DFT results

alpha-Li₂O, Liᵢ
functional: HSE06
(+1/0) CTL above the VBM: 6.52 eV
(+1/0) CTL below the CBM: 0.14 eV

monoclinic Zn₂Sn₂As₃P (C2), neutral v_Sn, Sn-rich
functional: r2SCAN+rVV10
remark: ends as As on Sn's site beside a vacancy of As
E_form: 2.10 eV

orthorhombic LaMg₂NbN₄ (Pmn2₁), Ca_La
functional: r2SCAN with HSE06 band edges
remark: further charges may be stable
unpaired electron count at charge 0: 1
unpaired electron count at charge -1: 0.00

C (Fd-3m), Be on C's site next to P on C's site
functional: HSE06
remark: shallow levels aren't counted
max. stable charge state: 1 e
lowest charge at which the defect is stable: -1 e

hexagonal Sr₃GaN₃ (P6₃/m), Gaᵢ, in the growth that favours it most
functional: r2SCAN with HSE06 band edges
remark: further charges may be stable
formation energy with the Fermi level at midgap: 2.05 eV

orthorhombic BaZn₂O₃ (Immm), (010) surface plane, BaZn₂O₃-terminated, with BaZn₂O₃ beneath
functional: r²SCAN
isotropic surface stress f (tensile positive): 2.3 N/m

monoclinic Mn₂Se₃S (Pm)
functional: r2SCAN+rVV10
exfoliation energy normalised by in-plane area: 20.3 meV Å⁻²
energy per atom required to isolate a layer from the bulk: 72 meV/atom
ΔV_vac across the monolayer: 0.23 eV
monolayer total magnetic moment: 6 μB per formula unit

BiMnO(AsO4) (P-1), (001) surface, ending in O over As, from the bulk band edges
functional: HSE06
EA: 3.75 eV

monoclinic Mg₂Si₂AsP₃ (C2), P_As, in the growth that favours it most
functional: r2SCAN with HSE06 band edges
formation energy with the Fermi level at midgap: 0.01 eV

cubic Mn₄Al₁₃Si₄ (F4̄3m), (111) surface plane, Mn-terminated, with 3 Al beneath
functional: r²SCAN
electron work function: 4.41 eV

orthorhombic InSbS₃ (Pnma), v_Sb
functional: r2SCAN+rVV10 with HSE06 band edges
remark: further charges may be stable
(+3/+1) CTL above the VBM: 0.46 eV
(+3/+1) CTL below the CBM: 1.68 eV
(+1/-1) CTL above the VBM: 1.06 eV
(+1/-1) CTL below the CBM: 1.07 eV
(-1/-3) CTL above the VBM: 1.16 eV
(-1/-3) CTL below the CBM: 0.98 eV

2H-WSe₂ (P6₃/mmc), La_W
functional: DD-RSH-CAM
remark: further charges may be stable
emission bandwidth at 300 K for electron capture by a center of charge 0: 0.18 eV